First-principles data

NiMo₅ (No. 65)
functional: r2SCAN+rVV10
density of states N(E) averaged over approximately E_F ± 0.2 eV: 1.171 states/eV per atom

Ca₄Ag₃Ge (No. 166)
functional: PBEsol
density of states N(E) averaged over approximately E_F ± 0.2 eV: 0.425 states/eV per atom

Hf4Co3Au (Pm)
functional: r2SCAN+rVV10
density of states N(E) averaged over approximately E_F ± 0.2 eV: 0.694 states/eV per atom

Cu₅SnSi (No. 123)
functional: TM
density of states N(E) averaged over approximately E_F ± 0.2 eV: 0.295 states/eV per atom

Au₄Cu₃Zn (No. 139)
functional: r²SCAN
density of states N(E) averaged over approximately E_F ± 0.2 eV: 0.287 states/eV per atom

B2 PtTi (Pm-3m), at 16 GPa
functional: HSE06
density of states N(E) averaged over approximately E_F ± 0.2 eV: 0.815 states/eV per atom
average band velocity magnitude at E_F: 5.959 10⁵ m/s

IrSnS₄ (No. 10)
functional: HSE06+D3(BJ)
density of states N(E) averaged over approximately E_F ± 0.2 eV: 0.251 states/eV per atom
G_H: 46.93 GPa
isotropic Young's modulus in the Voigt–Reuss–Hill (VRH) scheme: 117.3 GPa
ν_VRH: 0.250

L12 Fe₃Pt (No. 221), ++− spin pattern
functional: PBEsol+SOC
density of states N(E) averaged over approximately E_F ± 0.2 eV: 1.629 states/eV per atom
maximum spin magnetic moment on a single atom: 2.360 μ_B
magnitude of the largest atomic orbital magnetic moment: 0.100 μ_B
energy relative to the FM-initialized state: 93.51 meV per Fe atom
experiment: Fe3Pt (ordered fcc, Pm-3m): ordered moment = 2.7 μB (for Fe)